Relaxed structures from a DFT study of interstitial O near the interface of SiO2 on the polar faces of GaN

They can include metastable forms and reference structures, such as a clean host or a free molecule. Learned potentials proposed many of the starting structures, and made any amorphous part.

A periodic cell (Ga79H6N75O73Si33), relaxed in r2SCAN:
266
Lattice="11.4786 0 0 -0.4415 11.4701 0 0.483 -0.349 25.1699" pbc="T T T"
N 2.296 8.861 0.426
N 8.454 7.213 0.494
N 4.593 11.127 0.591
N 9.378 4.194 0.688
N 6.244 4.895 0.732
N 3.213 5.745 0.696
N 0.114 6.486 0.704
N 5.403 8.028 0.66
N 1.886 0.472 0.839
N 1.002 3.482 0.847
N 10.706 9.58 0.81
N 7.72 10.373 0.827
N 10.309 1.203 0.905
N 7.203 1.937 0.887
N 4.101 2.733 0.948
Ga 10.254 7.75 1.228
Ga 4.067 9.361 1.206
Ga 3.716 0.893 1.342
Ga 8.013 5.441 1.25
Ga 4.987 6.222 1.342
Ga 1.874 7.073 1.254
Ga 7.187 8.568 1.295
Ga 1.025 10.101 1.312
Ga 6.756 0.126 1.376
Ga 8.979 2.452 1.44
Ga 2.759 4.009 1.426
Ga 11.111 4.75 1.36
Ga 0.563 1.713 1.494
Ga 5.873 3.191 1.496
Ga 9.45 10.9 1.486
N 1.889 7.053 3.238
N 10.257 7.789 3.213
N 7.173 8.561 3.243
N 4.087 9.329 3.207
N 6.752 0.135 3.336
N 3.678 0.898 3.322
N 11.137 4.726 3.325
N 8.057 5.504 3.251
N 4.966 6.278 3.277
N 1.02 10.078 3.273
N 0.585 1.682 3.413
N 8.957 2.457 3.4
N 5.863 3.19 3.407
N 2.766 3.985 3.359
N 9.416 10.852 3.41
Ga 6.276 5.005 3.92
Ga 3.209 5.78 3.94
Ga 0.112 6.532 3.89
Ga 8.502 7.305 3.875
Ga 5.409 8.06 3.911
Ga 2.346 8.822 3.922
Ga 10.743 9.545 3.942
Ga 1.915 0.38 3.962
Ga 10.294 1.173 4.017
Ga 7.188 1.914 3.998
Ga 4.085 2.684 3.996
Ga 1.003 3.477 3.987
Ga 9.382 4.246 4.031
Ga 7.632 10.327 3.966
Ga 4.544 11.087 3.952
N 8.502 7.306 5.82
N 1.905 0.375 5.915
N 7.178 1.926 5.937
N 4.097 2.694 5.945
N 1.003 3.453 5.917
N 6.285 5.013 5.852
N 3.229 5.763 5.884
N 0.117 6.518 5.866
N 5.427 8.054 5.883
N 2.352 8.824 5.883
N 10.751 9.542 5.895
N 7.638 10.325 5.92
N 4.553 11.091 5.915
N 10.301 1.161 5.961
Ga 8.143 5.436 6.227
Ga 1.912 7.037 6.505
Ga 10.245 7.771 6.543
Ga 6.756 0.123 6.576
Ga 3.664 0.894 6.556
Ga 0.612 1.662 6.574
Ga 8.925 2.379 6.577
Ga 5.882 3.251 6.563
Ga 2.774 3.993 6.557
Ga 11.198 4.745 6.554
Ga 4.994 6.279 6.577
Ga 7.185 8.539 6.578
Ga 4.115 9.311 6.572
Ga 1.019 10.072 6.575
Ga 9.419 10.796 6.551
N 8.56 5.003 7.929
N 1.895 7.041 8.426
N 6.765 0.164 8.527
N 3.667 0.887 8.506
N 0.652 1.626 8.527
N 8.996 2.275 8.474
N 5.875 3.239 8.505
N 2.783 3.984 8.493
N 11.311 4.642 8.476
N 4.898 6.297 8.529
N 10.247 7.767 8.492
N 7.171 8.642 8.536
N 4.125 9.315 8.543
N 9.459 10.746 8.498
N 1.026 10.07 8.551
N 7.745 5.775 8.823
Ga 10.345 1.064 9.044
Ga 0.14 6.492 9.005
Ga 7.188 1.963 9.147
Ga 4.097 2.704 9.073
Ga 9.582 4.014 9.086
Ga 2.343 8.777 9.141
Ga 4.563 11.12 9.133
Ga 1.945 0.361 9.236
Ga 1.087 3.395 9.212
Ga 3.171 5.773 9.183
Ga 5.463 8.021 9.201
Ga 10.769 9.497 9.219
Ga 7.673 10.38 9.185
Ga 6.132 4.998 9.306
Ga 8.489 7.406 9.268
N 10.266 1.156 10.914
N 0.223 6.509 10.868
N 4.003 2.74 10.955
N 9.391 4.177 10.998
N 7.138 1.962 11.095
N 3.215 5.758 11.109
N 2.386 8.785 11.09
N 7.751 10.376 11.139
N 4.554 11.139 11.118
N 0.933 3.401 11.228
N 8.528 7.32 11.247
N 5.495 8.039 11.234
N 1.952 0.386 11.291
N 6.166 4.942 11.309
N 10.812 9.472 11.257
Ga 4.141 9.328 11.48
Ga 11.124 4.819 11.595
Ga 8.02 5.444 11.65
Ga 6.813 0.165 11.72
Ga 0.46 1.548 11.73
Ga 8.944 2.407 11.664
Ga 10.366 7.581 11.708
Ga 9.557 10.886 11.707
Ga 3.764 1.032 11.754
Ga 5.724 3.113 11.767
Ga 2.744 3.988 11.808
Ga 1.891 6.99 11.792
Ga 7.268 8.628 11.93
Ga 1.112 10.018 11.918
Ga 4.902 6.266 11.991
O 10.662 5.984 13.061
O 10.981 0.305 13.215
O 4.862 2.02 13.223
H 2.779 3.951 13.331
H 1.668 6.955 13.3
O 8.976 1.993 13.429
O 6.657 -0.111 13.47
O 8.195 5.241 13.459
O 7.365 8.963 13.719
O 1.465 9.77 13.668
O 4.781 6.401 13.811
Si 9.576 5.544 14.203
Si 9.841 0.925 14.267
Si 7.064 10.389 14.429
Si 4.933 2.421 14.822
O 8.502 11.131 14.77
O 6.036 3.631 14.865
O 3.141 8.089 14.944
O 10.086 4.244 14.996
Si 2.378 9.512 14.953
O 3.545 10.654 14.955
Si 3.916 6.687 15.142
O 9.571 6.828 15.201
O 3.481 2.914 15.334
O 2.807 5.496 15.343
O 10.592 1.679 15.483
O 0.956 3.534 15.685
O 6.094 10.27 15.737
O 5.406 1.214 15.774
Si 10.874 3.212 15.947
Si 2.474 4.03 15.938
O 7.348 5.833 15.988
Si 4.72 11.092 15.991
Si 6.76 4.309 16.151
O 1.524 9.61 16.308
Si 8.499 6.939 16.393
O 4.776 6.8 16.552
O 8.178 8.517 16.642
O 7.884 3.291 16.702
O 10.485 9.876 16.851
O 5.609 4.445 17.291
O 10.336 3.344 17.487
O 2.617 4.095 17.525
Si 0.479 9.61 17.509
Si 9.005 9.645 17.479
O 4.196 10.802 17.493
O 8.092 10.967 17.676
O 9.105 6.449 17.816
Si 5.261 5.934 17.855
Si 8.8 3.199 18.046
O 0.52 8.181 18.296
O 0.887 10.811 18.538
O 6.6 6.433 18.671
O 8.551 1.815 18.826
Si 2.737 4.864 18.922
O 4.059 5.809 18.924
Si 4.852 -0.171 19.019
Si 7.987 0.312 18.984
Si 8.136 5.972 19.032
O 9.362 9.192 19.003
O 6.396 0.277 19.132
O 8.342 4.363 19.087
O 1.449 5.809 19.186
O 3.966 1.167 19.276
Si 0.989 7.308 19.582
O 2.877 3.663 19.975
O 4.007 10.059 20.009
Si 1.171 -0.135 20.07
O 2.269 8.044 20.236
O 1.628 1.402 20.304
Si 3.107 2.104 20.293
O 8.121 11.07 20.331
O 8.608 6.631 20.421
Si 9.411 10.104 20.352
O 10.668 11.11 20.485
O 11.234 7.146 20.642
Si 2.855 9.379 20.938
O 1.653 10.455 21.058
Si 9.767 7.369 21.278
O 9.468 8.952 21.47
O 3.954 2.196 21.665
O 5.355 0.041 22.314
O 3.238 8.94 22.463
Si 4.833 1.475 22.792
O 9.654 6.75 22.799
O 5.734 8.963 23.376
O 4.92 4.473 23.489
O 11.06 4.59 23.525
O 2.325 5.041 23.535
O 1.117 7.648 23.501
O 6.047 2.238 23.563
O 9.775 2.228 23.607
O 8.363 4.417 23.621
O 6.971 6.566 23.633
O 1.121 1.199 23.728
O 7.791 -0.243 23.783
O 4.272 6.913 23.777
O 8.322 8.639 23.821
Si 2.281 8.706 23.771
Ga 5.604 10.701 23.761
O 9.917 10.657 23.812
O 3.701 1.025 23.936
Ga 6.603 4.006 23.949
Ga 0.762 5.896 23.911
Si 8.526 7.051 23.92
O 1.627 10.202 23.867
Si 9.791 3.768 24.031
Ga 10.855 0.899 24.097
Si 3.773 5.384 24.068
Si 5.731 7.564 24.059
Si 2.309 0.281 24.249
Si 8.449 10.176 24.227
H 7.673 1.552 25.03
H 1.491 3.08 24.993
H 11.137 9.361 24.964
H 4.655 2.405 25.102

A periodic cell (Ga158H12N150O147Si66, charge +2, net moment 2 μB), relaxed in HSE06:
533
Lattice="11.0371 11.4701 0 -11.9201 11.4701 0 0.483 -0.349 25.1699" pbc="T T T"
N -9.171 8.858 0.442
N 2.31 8.853 0.44
N -3.017 7.207 0.509
N -3.457 18.682 0.509
N -6.884 11.121 0.612
N 4.6 11.118 0.606
N -2.094 4.19 0.704
N 3.223 5.74 0.715
N 0.122 6.484 0.718
N -6.065 8.018 0.691
N 5.413 8.019 0.684
N -2.532 15.657 0.723
N 5.809 16.357 0.746
N 2.787 17.211 0.715
N -0.312 17.963 0.713
N -0.763 9.562 0.825
N 1.457 11.931 0.848
N 0.582 14.939 0.842
N -5.673 16.358 0.757
N -1.206 21.047 0.824
N -1.162 1.197 0.91
N 1.012 3.475 0.854
N -3.756 10.355 0.855
N 7.725 10.363 0.852
N -10.026 11.939 0.854
N -1.598 12.654 0.906
N -4.727 13.395 0.894
N 6.761 13.403 0.902
N -7.816 14.196 0.966
N 3.678 14.194 0.964
Ga -1.223 7.735 1.247
Ga -7.401 9.354 1.214
Ga 4.075 9.356 1.212
Ga -3.91 16.914 1.233
Ga -1.654 19.22 1.229
Ga -3.463 5.438 1.26
Ga 1.88 7.069 1.259
Ga -4.277 8.547 1.319
Ga 7.195 8.563 1.305
Ga -10.445 10.099 1.311
Ga 1.034 10.089 1.308
Ga 3.285 12.356 1.343
Ga -0.77 16.219 1.324
Ga 1.451 18.544 1.255
Ga -2.498 2.44 1.434
Ga 2.761 4.004 1.434
Ga -0.355 4.745 1.359
Ga 4.99 6.217 1.356
Ga -5.163 11.58 1.381
Ga 6.319 11.593 1.381
Ga -8.201 12.357 1.352
Ga -2.944 13.883 1.4
Ga 2.338 15.47 1.423
Ga 4.562 17.679 1.365
Ga 0.565 1.711 1.497
Ga -2.018 10.881 1.483
Ga 9.459 10.9 1.491
Ga 0.133 13.171 1.482
Ga -6.048 14.652 1.505
Ga 5.445 14.663 1.52
N 1.897 7.051 3.248
N -1.228 7.776 3.24
N -7.386 9.322 3.22
N 4.094 9.32 3.22
N 1.46 18.522 3.248
N -1.656 19.256 3.228
N -0.332 4.727 3.319
N -3.419 5.5 3.253
N -6.491 6.262 3.309
N 4.977 6.268 3.303
N -4.289 8.539 3.276
N 7.184 8.548 3.266
N -10.455 10.075 3.28
N 1.025 10.07 3.275
N -5.168 11.594 3.348
N 6.312 11.597 3.345
N -8.242 12.365 3.337
N 3.242 12.362 3.328
N -0.748 16.199 3.307
N -3.857 16.968 3.282
N 0.584 1.682 3.42
N -2.524 2.443 3.389
N 2.768 3.983 3.371
N -2.058 10.84 3.411
N 9.42 10.849 3.419
N 0.149 13.147 3.408
N -2.968 13.891 3.38
N -6.058 14.655 3.425
N 5.432 14.667 3.435
N 2.336 15.452 3.361
Ga -2.513 15.685 3.785
Ga 3.206 5.777 3.942
Ga 0.117 6.524 3.895
Ga -2.972 7.263 3.929
Ga -6.064 8.053 3.914
Ga 5.412 8.057 3.916
Ga -9.127 8.823 3.922
Ga 2.35 8.818 3.923
Ga -0.73 9.533 3.933
Ga -5.644 16.461 3.92
Ga 2.781 17.246 3.937
Ga -0.313 18.008 3.879
Ga -3.402 18.775 3.876
Ga -1.172 21.024 3.941
Ga -1.189 1.178 4.02
Ga 0.996 3.479 3.993
Ga -2.104 4.246 3.957
Ga -5.16 5.003 3.971
Ga -3.842 10.313 3.96
Ga 7.637 10.329 3.962
Ga -6.937 11.081 3.953
Ga 4.548 11.082 3.952
Ga 1.48 11.842 3.951
Ga -10.01 11.853 3.959
Ga -1.614 12.622 3.995
Ga -4.741 13.368 3.991
Ga 6.754 13.378 4.002
Ga 3.654 14.149 3.989
Ga -7.846 14.151 3.999
Ga 0.583 14.933 3.97
O -2.486 15.661 5.808
N 0.998 3.463 5.926
N -2.109 4.247 5.91
N -5.176 5.006 5.92
N 3.231 5.762 5.894
N 0.126 6.519 5.87
N -2.975 7.28 5.894
N 5.434 8.043 5.902
N -6.056 8.054 5.889
N -9.132 8.829 5.889
N 2.356 8.825 5.889
N -0.723 9.549 5.889
N -3.843 10.329 5.921
N 7.639 10.32 5.924
N -6.933 11.094 5.921
N 4.551 11.084 5.92
N 1.462 11.844 5.909
N -10.026 11.853 5.917
N -1.614 12.623 5.948
N -4.745 13.405 5.94
N 6.737 13.387 5.939
N 3.644 14.157 5.941
N 0.569 14.915 5.906
N -5.623 16.463 5.888
N 2.782 17.234 5.888
N -0.332 17.988 5.871
N -3.399 18.763 5.858
N -1.174 21.023 5.903
N 9.846 12.633 5.969
N -7.837 14.169 5.958
Ga -3.855 16.98 6.249
Ga -0.334 4.731 6.525
Ga 1.897 7.039 6.495
Ga -1.21 7.784 6.528
Ga -2.057 10.791 6.53
Ga 9.416 10.825 6.544
Ga -8.272 12.363 6.549
Ga 3.218 12.358 6.547
Ga -2.984 13.809 6.53
Ga 8.499 13.926 6.532
Ga 5.425 14.69 6.545
Ga 2.338 15.458 6.542
Ga -0.659 16.214 6.525
Ga 1.475 18.515 6.5
Ga -1.649 19.272 6.544
Ga 0.594 1.675 6.561
Ga 2.743 3.995 6.556
Ga -3.426 5.512 6.584
Ga -6.492 6.275 6.562
Ga 4.971 6.278 6.574
Ga -4.293 8.545 6.561
Ga 7.181 8.562 6.57
Ga -7.366 9.311 6.566
Ga 4.111 9.313 6.571
Ga 1.02 10.074 6.567
Ga -5.172 11.59 6.563
Ga 6.314 11.606 6.559
Ga 0.175 13.125 6.558
Ga -6.071 14.692 6.566
Ga 0.576 21.556 6.569
N -3.534 16.642 8.127
N 1.893 7.058 8.423
N -2.972 13.843 8.436
N -0.698 16.159 8.444
N 1.472 18.514 8.428
N 0.607 1.666 8.519
N 2.709 4.008 8.501
N -0.343 4.711 8.469
N -3.452 5.512 8.548
N 4.916 6.292 8.543
N -1.229 7.792 8.482
N -4.289 8.559 8.525
N 7.168 8.621 8.543
N -7.355 9.316 8.541
N 4.119 9.32 8.548
N 1.011 10.09 8.544
N -2.042 10.775 8.479
N 9.432 10.811 8.499
N -5.159 11.621 8.52
N 6.31 11.635 8.517
N -8.282 12.364 8.502
N 3.204 12.371 8.499
N 0.178 13.126 8.513
N 8.48 13.926 8.46
N -6.083 14.719 8.521
N 5.409 14.708 8.492
N 2.307 15.476 8.481
N 4.542 17.747 8.526
N -1.679 19.27 8.507
N 0.576 21.561 8.546
Ga 0.132 6.517 8.998
Ga -1.614 12.566 9.013
Ga 9.828 12.652 9.012
N -4.234 17.287 8.95
Ga -0.287 17.996 9.017
Ga -2.113 4.224 9.123
Ga 2.324 8.798 9.139
Ga -6.936 11.128 9.122
Ga 4.544 11.138 9.126
Ga -4.765 13.421 9.147
Ga 6.723 13.437 9.127
Ga -7.901 14.175 9.069
Ga 3.631 14.192 9.057
Ga 1.894 20.266 9.138
Ga 0.961 3.456 9.189
Ga 3.134 5.789 9.181
Ga -2.977 7.284 9.193
Ga -6.021 8.026 9.2
Ga 5.437 8.04 9.223
Ga -0.727 9.52 9.207
Ga -3.809 10.335 9.158
Ga 7.657 10.411 9.177
Ga -10.019 11.866 9.228
Ga 1.48 11.852 9.229
Ga 0.61 14.896 9.193
Ga -2.322 15.472 9.155
Ga 5.82 16.461 9.234
Ga 2.777 17.244 9.17
Ga -1.156 21.039 9.221
Ga -5.968 16.417 9.422
Ga -3.39 19.041 9.362
N 0.212 6.522 10.862
N -1.69 12.656 10.881
N 9.788 12.656 10.886
N 3.542 14.232 10.938
N -0.233 17.992 10.873
N -7.932 14.226 10.952
N -2.565 15.68 11.026
N -2.128 4.211 11.059
N 3.211 5.77 11.104
N 2.367 8.802 11.085
N -3.739 10.373 11.101
N 7.735 10.38 11.126
N -6.948 11.151 11.103
N 4.532 11.157 11.107
N -4.801 13.438 11.086
N 6.678 13.436 11.074
N 2.78 17.238 11.091
N 1.929 20.274 11.083
N 0.89 3.431 11.211
N -2.977 7.275 11.167
N -5.998 8.054 11.216
N 5.475 8.055 11.243
N -0.692 9.485 11.245
N 0.45 14.895 11.199
N 5.769 16.431 11.245
N -9.997 11.879 11.279
N 1.489 11.877 11.278
N -3.402 18.794 11.271
N -1.128 20.961 11.257
N -5.763 16.416 11.353
Ga -7.352 9.339 11.47
Ga 4.114 9.353 11.479
Ga -0.386 4.846 11.606
Ga -0.807 16.316 11.619
Ga 0.425 1.575 11.708
Ga -1.142 7.592 11.674
Ga -1.944 10.904 11.675
Ga 9.536 10.92 11.687
Ga -5.123 11.624 11.69
Ga 6.35 11.65 11.711
Ga -8.185 12.511 11.736
Ga 3.306 12.527 11.741
Ga -0.009 13.032 11.71
Ga -3.004 13.878 11.669
Ga 8.477 13.893 11.656
Ga 5.274 14.598 11.723
Ga -3.918 16.932 11.75
Ga -1.544 19.075 11.739
Ga 2.704 3.997 11.792
Ga -3.465 5.453 11.765
Ga 1.872 7.007 11.784
Ga -6.221 14.56 11.8
Ga 2.279 15.472 11.786
Ga 1.459 18.475 11.777
Ga -4.213 8.622 11.878
Ga 7.237 8.659 11.947
Ga -10.378 10.041 11.925
Ga 1.091 10.035 11.922
Ga 4.864 6.293 12.026
Ga 4.47 17.741 11.958
O -0.866 6.054 13.05
O -1.292 17.497 13.063
O -0.948 11.822 13.164
O 10.518 11.819 13.176
O -7.065 13.513 13.225
O 4.427 13.532 13.197
H 2.742 3.94 13.32
H 1.667 6.948 13.299
H 2.265 15.406 13.313
H 1.206 18.419 13.286
O -5.261 11.348 13.434
O 6.194 11.325 13.446
O -2.947 13.49 13.426
O 8.501 13.472 13.415
O -3.721 16.723 13.524
O -3.3 5.313 13.551
O -4.087 8.97 13.66
O 7.373 8.966 13.724
O -9.996 9.777 13.664
O 1.479 9.774 13.66
O 4.768 6.427 13.831
O 4.332 17.852 13.776
Si -1.886 5.588 14.247
Si -2.079 12.413 14.247
Si 9.382 12.42 14.249
Si -2.328 17.03 14.249
Si -4.403 10.385 14.389
Si 7.061 10.397 14.427
O -2.967 11.134 14.711
O 8.498 11.144 14.732
Si -6.988 13.893 14.836
Si 4.499 13.906 14.808
O -5.884 15.1 14.887
O 5.606 15.107 14.877
O 2.704 19.541 14.908
O -1.341 4.261 14.961
O 3.099 8.071 14.971
Si -9.096 9.493 14.956
Si 2.364 9.508 14.966
O -7.927 10.628 14.975
O 3.551 10.625 14.965
O -1.785 15.719 14.982
Si 3.477 18.139 15.119
Si 3.893 6.683 15.168
O 2.801 5.477 15.329
O -1.873 6.834 15.276
O -8.438 14.381 15.34
O 3.046 14.395 15.311
O 2.36 16.956 15.311
O -2.338 18.296 15.252
O -0.898 1.697 15.457
O -1.325 13.152 15.463
O 0.965 3.512 15.704
O -5.365 10.264 15.697
O 6.102 10.286 15.734
O 4.952 12.679 15.736
O 0.529 14.981 15.693
O -6.512 12.667 15.753
Si -0.601 3.218 15.943
Si 2.04 15.499 15.933
Si 2.475 4.023 15.951
O -4.11 5.828 16.032
Si -6.739 11.076 15.988
Si 4.719 11.094 15.991
Si -1.031 14.673 15.951
O -4.574 17.305 16.011
Si -5.162 15.781 16.176
Si 6.326 15.777 16.171
O 1.5 9.629 16.307
O 1.079 21.036 16.304
Si -2.969 6.935 16.449
Si -3.427 18.405 16.433
O -6.701 6.772 16.527
O 4.756 6.781 16.573
O -3.304 8.508 16.68
O 8.176 8.511 16.668
O -4.029 14.772 16.713
O 7.446 14.754 16.71
O -1.004 9.866 16.86
O -1.43 21.317 16.857
O -6.311 15.911 17.31
O 5.171 15.909 17.301
O -1.15 3.35 17.474
O 2.624 4.115 17.53
Si -2.473 9.64 17.507
Si 0.467 9.603 17.519
Si 9.016 9.635 17.499
O -7.228 10.794 17.498
O 4.213 10.817 17.496
O -1.584 14.804 17.48
O 2.186 15.584 17.514
Si 0.042 21.05 17.513
O -3.39 10.958 17.695
O 8.114 10.962 17.688
O -2.824 17.911 17.847
Si 5.255 5.925 17.88
O -2.37 6.45 17.869
Si 4.821 17.401 17.851
Si -2.677 3.194 18.054
Si -3.114 14.665 18.055
O 0.529 8.168 18.291
O 0.087 19.626 18.303
O -10.589 10.785 18.533
O 0.865 10.799 18.551
O -4.884 6.424 18.679
O 6.597 6.417 18.692
O -3.364 13.28 18.824
O 8.121 13.279 18.828
Si 2.735 4.858 18.941
Si 2.305 16.33 18.921
O 3.615 17.288 18.913
O 4.06 5.798 18.951
O -2.096 9.205 19.025
O 9.374 9.185 19.018
Si -7.045 11.284 19.031
Si 4.432 11.286 19.03
Si -3.921 11.779 19.003
Si 7.564 11.775 18.994
O -3.141 4.351 19.097
Si -3.355 5.959 19.061
O 5.976 11.726 19.143
O -3.569 15.821 19.103
Si -3.791 17.427 19.058
O 1.45 5.801 19.209
O -5.507 11.736 19.172
O 1.011 17.257 19.206
O -7.936 12.618 19.281
O 3.55 12.619 19.3
Si 0.981 7.302 19.587
Si 0.551 18.757 19.592
O 2.878 3.64 19.97
O -7.461 10.04 20.008
O 4.026 10.036 20.005
O 2.464 15.119 19.956
Si -10.735 11.314 20.064
Si 0.742 11.332 20.081
O 2.255 8.044 20.241
O 1.831 19.494 20.242
O 1.645 1.377 20.296
O -3.328 11.086 20.348
O 8.145 11.071 20.34
O 1.2 12.869 20.298
Si -8.802 13.554 20.29
Si 2.68 13.564 20.296
Si -2.05 10.107 20.376
Si 9.425 10.097 20.362
O -3.315 18.086 20.444
O -2.89 6.616 20.452
O -0.785 11.097 20.532
O 10.688 11.091 20.493
O -0.261 7.146 20.637
O -0.687 18.602 20.65
Si -8.614 9.359 20.933
Si 2.867 9.369 20.934
O -9.812 10.434 21.048
O 1.687 10.464 21.056
Si -1.722 7.364 21.286
Si -2.151 18.831 21.285
O -2.023 8.945 21.483
O -2.45 20.412 21.478
O -7.96 13.655 21.665
O 3.509 13.664 21.678
O -6.558 11.517 22.341
O 4.924 11.522 22.334
O -8.232 8.925 22.461
O 3.247 8.926 22.46
O -1.825 6.754 22.812
Si -7.086 12.95 22.801
Si 4.393 12.952 22.803
O -2.265 18.221 22.812
O -5.748 8.96 23.418
O 5.736 8.96 23.409
O 4.937 4.494 23.502
O -0.413 4.594 23.548
O 1.139 7.639 23.52
O 4.497 15.968 23.495
O 0.693 19.122 23.521
O -1.693 2.233 23.627
O -3.105 4.424 23.647
O 2.339 5.036 23.564
O -5.879 13.719 23.575
O -2.13 13.699 23.647
O 5.594 13.721 23.582
O -0.849 16.065 23.57
O 1.9 16.511 23.563
O 1.128 1.185 23.749
O -4.506 6.561 23.658
O 6.978 6.563 23.656
O 0.689 12.648 23.747
O -3.545 15.89 23.669
O 4.276 6.919 23.809
O -3.168 8.628 23.846
O 8.321 8.635 23.847
Si 2.304 8.693 23.774
O -1.568 10.64 23.843
Ga -5.872 10.699 23.776
Ga 5.612 10.701 23.768
O 9.917 10.651 23.844
O -4.128 11.221 23.829
O 7.354 11.223 23.822
O 3.832 18.394 23.814
Si 1.864 20.171 23.776
Ga 0.775 5.892 23.921
Si -2.95 7.041 23.935
O -9.814 10.2 23.884
O 1.656 10.19 23.881
Ga 0.342 17.373 23.911
Si -3.389 18.521 23.93
Si -1.68 3.772 24.049
O -8.213 12.505 23.952
O 3.268 12.493 23.953
Ga -5.312 15.476 23.954
Ga 6.171 15.481 23.957
Ga -0.618 0.895 24.099
Si 3.783 5.388 24.086
Si -5.738 7.559 24.089
Si 5.74 7.56 24.081
Ga -1.054 12.347 24.089
Si -2.117 15.238 24.057
Si 3.348 16.86 24.084
Si -3.034 10.159 24.253
Si 8.452 10.17 24.252
Si -9.597 11.749 24.262
Si 1.885 11.737 24.257
H 1.505 3.07 25.002
H -0.334 9.332 24.98
H -4.279 13.002 25.04
H 7.216 13.02 25.047
H 1.082 14.529 24.99
H -0.778 20.83 24.98
H -7.264 13.86 25.121
H 4.251 13.862 25.12
